Computed values

| crystal | symmetry | method | remark | bulk modulus [GPa] |
|---|---|---|---|---|
| TlInF3 | No. 12 | PBEsol | - | 28 |
| AgIn4AlTe8 | P-42m | PBEsol | - | 27 |
| ordered PbHgSe0.5S1.5 | No. 156 | PET-MAD-S 1.6 (machine-learned potential) | - | 44 |
| Ti2Co3Ir | No. 31 | MACE-MPA-0 (machine-learned potential) | doubtful: it relaxed to a cell whose proportions differ from the given one's by over 8% | 205 |
| ZrSHBr | R3m | rVV10 | - | 46 |
| YAgSe2 | No. 113 | PET-OMat-S (machine-learned potential) | - | 51 |
| La3Ni3Ge2 | No. 63 | MACE-MPA-0 (machine-learned potential) | - | 59 |
| ordered Ga0.5Al0.5Se0.5S0.5 | No. 164 | MACE-MPA-0+D3(BJ) (machine-learned potential) | - | 37 |
| CaNiSi3 | No. 107 | PBEsol | - | 106 |
| Ca2Al2SiGeO8F2 | C2 | SevenNet-l3i5 (machine-learned potential) | - | 114 |
| FeCoNi6 | No. 225 | EAM (force field) | - | 172 |
| Ir2NiRu5Cu4 | No. 8 | MACE-MPA-0 (machine-learned potential) | - | 230 |
| V2MoSi | No. 131 | PBEsol | - | 230 |
| BaZnTiSe4 | P4/nbm | PBEsol | - | 30 |
| LaPo | Fm-3m | PBEsol | - | 55 |
| AlNb2W5 | No. 6 | MACE-MPA-0 (machine-learned potential) | - | 273 |
| LaRu2GeP | I4mm | PBEsol | - | 139 |
| ordered Na0.5Li0.5Ta0.5Nb0.5Te2 | No. 12 | PET-MAD-S 1.6 (machine-learned potential) | - | 50 |
| ordered Ba0.5Sr0.5Se0.75Te0.25 | No. 47 | PBEsol | - | 40 |
| Ca5ZnO6 | No. 12 | SevenNet-0 (machine-learned potential) | - | 106 |
| YIrZn | No. 63 | PET-OMAD-S (machine-learned potential) | - | 120 |
| MgIrP | No. 62 | PET-OMat-S (machine-learned potential) | - | 148 |
| Nb4NiInC2 | P-6m2 | PBEsol | - | 198 |
| Fe5Si | No. 65 | r2SCAN | doubtful: it relaxed to a cell whose proportions differ from the given one's by over 8% | 160 |